Computed values

bulk InP (F-43m) in which 1.56% of the indium sites are occupied by magnesium (impurity density 3.1×10²⁰ cm⁻³), neutral dopants in a periodic supercell, lattice constants fixed at the undoped r2SCAN+rVV10 values, without SOC by TASK on r2SCAN geometries (remark: not checked against measurements) → E_V(doped) − E_V(undoped) with the host cores aligned 0.023 eV, remaining spectral weight at the top of the valence band 99 %, Mg character at the top of the valence band 0.1 %, dopant-induced CB edge shift (host-core reference) 0.040 eV, spectral weight retained by the conduction band edge 98 %, Mg-projected weight of the conduction-band edge 0.1 %
2H-MoSe2:Nb (P63/mmc, [Nb] = 3.2×10²⁰ cm⁻³, 2% of Mo sites), periodically doped bulk layered solid, neutral dopants, cell held at the pristine r2SCAN+rVV10 size and shape, no spin-orbit interaction by TASK on r2SCAN+rVV10 geometries (remark: not checked against measurements) → E_V(doped) − E_V(undoped) with the host cores aligned 0.043 eV, remaining spectral weight at the top of the valence band 97 %, Nb character at the top of the valence band 2.2 %, dopant-induced CB edge shift (host-core reference) 0.015 eV, spectral weight retained by the conduction band edge 98 %, Nb-projected weight of the conduction-band edge 0.2 %
SiGe (F-43m) with Ga on 3.7% of the Si sites (8.7×10²⁰ cm⁻³), ordered alloy, periodic array of neutral dopants, at the undoped r2SCAN lattice, no spin-orbit coupling by LAK on r2SCAN geometries (remark: not checked against measurements) → E_V(doped) − E_V(undoped) with the host cores aligned 0.163 eV, remaining spectral weight at the top of the valence band 92 %, Ga character at the top of the valence band 5.6 %, dopant-induced CB edge shift (host-core reference) 0.068 eV, spectral weight retained by the conduction band edge 98 %, Ga-projected weight of the conduction-band edge 1.2 %
Ia-3 phase of In2O3 in which chlorine substitutes for 4.17% of the oxygen atoms (1.9×10²¹ dopants per cm³), neutral dopants in a periodic supercell, undoped r2SCAN lattice parameters, without SOC by DFT (r2SCAN) (remark: not checked against measurements) → E_V(doped) − E_V(undoped) with the host cores aligned -0.061 eV, remaining spectral weight at the top of the valence band 94 %, Cl character at the top of the valence band 1.6 %, dopant-induced CB edge shift (host-core reference) -0.023 eV, spectral weight retained by the conduction band edge 97 %, Cl-projected weight of the conduction-band edge 1.6 %